Compound	Symmetry	System	Theory	Remark	²⁹Si isotropic hyperfine coupling constant [MHz]	Axial spin-dipolar term b of the ²⁹Si A-tensor (A∥ = a_iso + 2b) [MHz]
Si	-	substitutional Zn adjacent to interstitial Fe, charge -1, spin 3/2, about C3v symmetry, nucleus: Si with 4 Si at 2.34 to 2.36 Å, 4.8 Å from the atom with the most spin, mean of 3 alike	PBEsol on HSE06 geometries	the isotropic part lacks core polarization	-1.15	-1.05
beta-Si3N4	P63/m, no. 176	Si on the N site adjacent to interstitial H, charge -1, spin 1/2, on the N site with 3 Si at a mean 1.74 Å, about C1 symmetry, nucleus: Si with 3 N at 1.77 to 1.78 Å and 1 Si at 2.22 Å, 2.22 Å from the atom with the most spin	DD-PBE0 on HSE06 geometries	this charge is never the stable one; the isotropic part lacks core polarization	-388	-19.4
α-quartz SiO2	P3221, no. 154	native O interstitial, charge -1, spin 1/2, about C1 symmetry, nucleus: Si with 5 O at 1.65 to 1.82 Å, 1.82 Å from the atom with the most spin	DD-PBE0 on HSE06 geometries	the isotropic part lacks core polarization	66.6	-2.28
4H-SiC	P63mc	B on Si's site next to interstitial H, 4H polytype, charge -1, spin 1/2, on the hexagonal site of Si, about C3v symmetry, nucleus: Si with 4 C at 1.88 to 1.91 Å, 3.09 Å from the atom with the most spin, mean of 6 alike	HSE	the isotropic part lacks core polarization	-8.85	-1.68
sinoite (Si2N2O)	-	oxygen–silicon divacancy, charge 0, spin 1, about C1 symmetry, nucleus: Si with 1 O at 1.63 Å and 3 N at 1.69 to 1.74 Å, 1.69 Å from the atom with the most spin, the higher in isotropic coupling's size of 2 such	PBEsol on HSE06 geometries	the ground state is unsure; the isotropic part lacks core polarization	11.7	-0.99